First-principles data

crystal; symmetry; system; method; mean distance from P to 4 Si neighbours (for the defect's P) [Å]
4H-SiC; P63mc; P substitutional on C, 4H host, defect with charge +1 and trigonal C3v symmetry; RPBE at r²SCAN's lattice; 2.148